First-principles data

## Ca6ZrO8 [Fm-3m]
hybrid DFT (HSE06) results
calculated E<sub>g</sub>: 5.8 eV

## tetragonal Ni<sub>4</sub>Rh [No. 87]
DFT (r2SCAN) results
mean atomic volume: 11 Å3/atom

## rhombohedral ZrNbC<sub>2</sub> [No. 166]
linear response in r2SCAN results
electron-phonon coupling constant λ: 0.642

## orthorhombic Mn<sub>2</sub>ScO<sub>5</sub> [No. 63]
DFT (r2SCAN) results
total magnetic moment per atom: 0.0 μ_B/atom

## monoclinic LiFeGe<sub>2</sub>O<sub>6</sub> [No. 15]
r2SCAN+U results
bulk elastic modulus: 92 GPa

## stronalsite (Na<sub>2</sub>SrAl<sub>4</sub>Si<sub>4</sub>O<sub>16</sub>)
DFT (r2SCAN) results
calculated E<sub>g</sub>: 5.5 eV

## ScMoSi [Pnma]
DFT-PBEsol results
logarithmic average phonon frequency ω<sub>log</sub>: 25.2 meV
λ × mean-squared phonon energy: 211 meV²

## hcp zirconium (11-23)
DFT (r2SCAN) results
specific surface energy: 1.9 J m-2
expt.: Zr (α (hcp), P63/mmc): mean surface energy = 1.9 J/m²

## YCo2Ge2 [I4/mmm]
r2SCAN+rVV10 results
maximum on-site magnetic moment: 0.88 μ_B
magnetization: 0.00 T
absolute spin polarisation at the Fermi level: 0.00 %
ferromagnetic stabilization energy relative to the lowest competing magnetic order: -26 meV per magnetic atom

## tetragonal B<sub>2</sub>CS [No. 122]
DFT (r2SCAN) results
highest principal lattice thermal conductivity (LTC) at 300 K from an r2SCAN phonon BTE calculation: 146.91 W/(m K)

## tetragonal ZrRhCu [No. 129]
DFT (r2SCAN) results
density ρ: 8.87 g/cm^3
energy relative to the most stable decomposition products: 125 meV atom⁻¹
crystal binding energy relative to isolated atoms: 5.46 eV per atom
total DOS at the Fermi energy: 0.55 per eV per atom

## orthorhombic ZrSBr [No. 59], element: S, hole: whole
r2SCAN, with a whole hole results
S K-edge energy at the first inflection point (full core hole): 2470.2 eV
position of the lowest-energy peak in the sulfur K-edge X-ray absorption spectrum calculated with a full 1s core hole: 2473.05 eV
absorption cross-section at the first S K-edge peak with a full core hole: 0.130 Mb
energy of the strongest S K-edge peak (full core hole): 2478.4 eV

## ScSI [Pmmn]
Boltzmann equation in r2SCAN+rVV10 results
relative coherence contribution to the lattice thermal conductivity at 300 K (BTE, r2SCAN): 2.61 %
anisotropy factor κ<sub>lat</sub>(max)/κ<sub>lat</sub>(min) at T = 300 K from the BTE with the r2SCAN meta-GGA: 9.60
worst-direction phonon thermal conductivity k<sub>ph</sub> at 300 K (Boltzmann transport, r2SCAN): 0.70 W/(m K)
average frequency-normalised phonon linewidth at 300 K (Boltzmann transport, r2SCAN): 1.89 %
Tr(κ<sub>L</sub>)/3 at 300 K from DFT (r2SCAN) and the Boltzmann transport equation: 4.18 W/(m K)

## tetragonal Bi<sub>2</sub>OSe<sub>2</sub> [No. 129]
r2SCAN+rVV10, harmonic results
minimum optical phonon frequency at q = 0 (r2SCAN, imaginary given as negative): 16 cm^-1
maximum Γ-point phonon frequency ω<sub>max</sub> (r²SCAN, no non-analytic term correction): 439 cm^-1
softest cell-doubling zone-boundary phonon in r2SCAN (imaginary frequencies given as negative): 9 cm^-1
frequency of the most unstable phonon mode from r2SCAN (negative, or 0 if all modes are stable): 0 cm^-1
maximum phonon wavenumber at the r2SCAN level: 480 cm^-1
mean phonon wavenumber at the r²SCAN level: 146 cm^-1

## CoTe [P63/mmc]
DFT (r2SCAN) results
ΔH<sub>f</sub>: 0.0 eV per atom
expt.: formation enthalpy = -37.6 kJ/mol, or -0.195 eV/atom (NiAs type, 298 K)

## Zr3AlC4 [Pm-3m]
DFT (r2SCAN) results
superconducting gap variation across the Fermi surface (r2SCAN, SOC-corrected where applicable): 56 %
defect-free London length λ<sub>L</sub> calculated with r2SCAN, including the spin-orbit correction if any: 54 nm
intrinsic coherence length ξ<sub>0</sub> (r²SCAN, SOC-corrected where applicable): 155 nm
r2SCAN λ⟨ω²⟩ with spin-orbit correction where applied: 801 meV²
Allen-Dynes logarithmic average frequency ω<sub>ln</sub> (r2SCAN, any SOC correction included): 28.4 meV
B<sub>c</sub>(0 K): 31 mT